Computed values

We ran PET-OMat-S (machine-learned potential) on InGa3P3As (Cm) (-1% biaxial strain in the (001) plane) and found that its energy difference ΔE with respect to the unstrained lattice is 1.755 meV/atom and its mean in-plane stress (negative in compression) is -1.258 GPa.
We ran bond-order (force field) on ZnTe (zinc telluride) (+3% biaxial strain in the (001) plane) and found that its energy difference ΔE with respect to the unstrained lattice is 8.867 meV/atom and its mean in-plane stress (negative in compression) is 1.606 GPa.
When AlN (aluminum nitride) (+1.6% uniaxial strain along [11-20]) is calculated with DFT-PBE, the energy difference ΔE with respect to the unstrained lattice is 2.615 meV/atom and the σ (uniaxial, tension positive) is 4.840 GPa.
When Ga2PAs (Cm) (+3% uniaxial strain along [100]) is calculated with DFT-PBEsol, the energy difference ΔE with respect to the unstrained lattice is 6.784 meV/atom and the σ (uniaxial, tension positive) is 3.538 GPa.
We ran PET-OMat-S (machine-learned potential) on Nb2W2Mo (Cm) (+3% biaxial strain in the (001) plane, other dimensions held) and found that its energy difference ΔE with respect to the unstrained lattice is 45.16 meV/atom and its mean in-plane stress (negative in compression) is 13.49 GPa.
When orthorhombic In₅P₂As₃ (Imm2) (+1.5% biaxial strain in the (010) plane, other dimensions held) is calculated with PET-OMat-S (machine-learned potential), the energy difference ΔE with respect to the unstrained lattice is 4.832 meV/atom and the mean in-plane stress (negative in compression) is 1.748 GPa.
When Ga2AlSb3 (Imm2) (+3% uniaxial strain along [100], other dimensions held) is calculated with MACE-MPA-0 (machine-learned potential), the energy difference ΔE with respect to the unstrained lattice is 7.300 meV/atom and the σ (uniaxial, tension positive) is 2.540 GPa.
When rhombohedral Ga₂Al₃N₅ (gallium aluminum nitride) (R3m) (+4.5% shear strain between [11-20] and [1-100]) is calculated with SevenNet-l3i5 (machine-learned potential), the energy difference ΔE with respect to the unstrained lattice is 8.562 meV/atom and the τ is 5.528 GPa.